CoTa (Pm3̄m), spin-restricted by r2SCAN => V/N 14.0 Å^3/atom
H₁₂Mn₂Na₃V₂ (P4̄) by r2SCAN+rVV10 (remark: the magnetic order is undecided) => magnetic moment per atom 0.79 μ_B/atom
La₂Mo₂O₇ (Fd3̄m), double counting: following, bands: r2scan, kelvin: 600 by r2SCAN+DMFT at 600 K => magnetic-ion share of the DMFT DOS at the gap edge where that share is smaller (0 if gapless or if a wide band sets the gap) 0.00 %
AgF₂₄Hg₆InO₄Si₄ (C2), spin-restricted by r2SCAN => V/N 12.2 Å^3/atom
C₂CaO₆Sn (P6₃/mmc) by r2SCAN => crystal density 3.42 g/cm³, decomposition energy (negative if stable) 210 meV per atom, atomization energy per atom 5.53 eV per atom
AgAs₃Ni₃ (P2₁/m) by r2SCAN+rVV10 => crystal density 8.27 g/cm³, decomposition energy (negative if stable) 37 meV per atom, atomization energy per atom 4.10 eV per atom, total DOS at the Fermi energy 0.42 per eV per atom
Hg2CdO2 (R-3m) by HSE06 => calculated direct band gap 1.52 eV, calculated Eg (with SOC) 1.36 eV
CCoLa (P4/mmm) by r2SCAN => heat of formation -0.16 eV per atom